Simulation summary

When InGa3N4 [I-42m] is calculated with r²SCAN, the volume is 12.4 Å³ per atom.
We ran r2SCAN+U on Nb₅V₄O₁₂ [Pmn2₁] and found that its volume is 11.3 Å³ per atom.